Calculated properties

an O vacancy with added N near the interface of amorphous Al2O3 on SnO(001), 1.1 Å into the amorphous Al2O3 from interface 1
functional: r2SCAN+rVV10
remark: one site in one model; shallow levels aren't counted
thermodynamically stable charge state for all Fermi levels in the SnO gap: -1 e